DFT results

TaW3Se8 (Pmm2)
functional: r2SCAN
calculated band gap: 0.00 eV

TaZrN2 (P-6)
functional: WC
calculated band gap: 0.00 eV

Mo3WSTe7 (P3m1, no. 156)
functional: LDA
calculated band gap: 0.00 eV

VZrSe2Te2, sheet, biaxial in-plane strain ε = +2.4%
functional: HSE06
calculated band gap: 0.00 eV

CsAgO (I4/mmm)
functional: HSE06
calculated band gap: 2.73 eV

NbTaO5 (Pmm2, no. 25)
functional: PBEsol+U
calculated band gap: 1.72 eV

Nb3MoS7Se (P3m1)
functional: SCAN
calculated band gap: 0.00 eV

Co4NbTa (F-43m, no. 216), NSP calculation
functional: LDA
calculated band gap: 0.00 eV